Computed values

crystal; symmetry; case; functional; theoretical band gap Eg [eV]
InAl2NP2; I-4m2; -1.5% [001] uniaxial strain; TPSSh; 1.1
Ta-Ti compound Ta4Ti3; P6/mmm; fixed Ta4V3 cell; MS1; 0.0